## Na₂ThBr₆ in Pnnm, No. 58
r2SCAN+rVV10 shifted to the HSE06 gap results
onset of direct absorption at 1 per μm: 5.58 eV
calculated onset above band gap: 0.22 eV
onset of direct absorption at 10 per μm: 5.68 eV
direct absorption at 589 nm: 0.00 per μm
efficiency of an ideal solar cell 0.5 μm thick by direct absorption: 0.0 %

## BaFe₄Sb₁₂ in Im3̄, No. 204
r²SCAN results
states at Fermi level with spin-orbit coupling: 0.34 per eV per atom

## CoGe₂F₆ in C2/c, No. 15
r2SCAN+U shifted to the HSE06 gap results
refractive index at long wavelengths: 1.65
electronic permittivity: 2.72
refractive index at 589 nm: 1.68
birefringence at long wavelengths: 0.047
birefringence at 589 nm: 0.056
Abbe number: 35

## FePt₃O₈ in P6₃mc, No. 186
r²SCAN results
mean Bader basin volume (Fe): 8.2 Å³
mean Bader basin volume (Pt): 12.6 Å³
mean Bader basin volume (O): 11.8 Å³

## Y₄MgAl₃ in P4/mmm, No. 123
r²SCAN results
permittivity at 633 nm (ε1): -1.9
permittivity at 633 nm (ε2): 31

## sinkankasite (MnAl(HPO₄)₂(OH)·6H₂O)
r2SCAN+U+rVV10 results
electron mass (at 12° from c): 0.51 m_e
electron mass (at 23° from b): 0.52 m_e
electron mass (at 11° from the normal to the bc plane): 0.54 m_e

## La₃GeP in Pmmn, No. 59
r2SCAN+rVV10 results
magnetisation: 0.054 T
spin polarisation at Fermi level: -4 %

## FrK₃H₄ in I4/mmm, No. 139
r2SCAN+rVV10 results
hole mass (in the ab plane): 0.78 m_e
hole mass (along c): 2.1 m_e

## SrNiPN in P4/nmm
r²SCAN results
states at the Fermi level: 0.39 per eV per atom

## FeSbSe in P2₁/c, No. 14
r2SCAN shifted to the HSE06 gap results
refractive index at 589 nm (nearly perpendicular to the ab plane): 5.03
refractive index at 589 nm (along b): 5.24
refractive index at 589 nm (at 10° from a): 5.75

## La₃PdCu₃ in Imm2, No. 44
r²SCAN results
field gradient Vzz (Pd): 9.45 ×10²¹ V/m²
field gradient's asymmetry (Pd): 0.30
quadrupole coupling size (Pd): 151 MHz
highest NQR line (Pd): 44.4 MHz

## C14H14N8S4 in P21/c
HSE06 results
calculated least direct gap: 2.95 eV
calculated band gap with spin-orbit coupling: 2.95 eV

## Zr₂NiRh in P2₁/m, No. 11
r²SCAN results
permittivity at 633 nm (ε1): -1.7
permittivity at 633 nm (ε2): 24

## V2Cr4Al3C3 in C2/c
r²SCAN results
log moment slope with log volume: 3.94
hydrostatic bulk modulus: 154 GPa

## C40 TaGe₂ in P6₄22, No. 181
r²SCAN results
remark: metallic, and in good metals electrons carry most of the heat
bulk over shear modulus: 1.40
longitudinal sound speed: 5.32 km/s
transverse sound speed: 3.22 km/s
mean sound speed: 3.55 km/s
Debye temperature: 420 K
minimum lattice thermal conductivity: 1.0 W/(m K)

## Pt7Cu in Fm-3m
r²SCAN results
field gradient Vzz (Cu): 0.00 ×10²¹ V/m²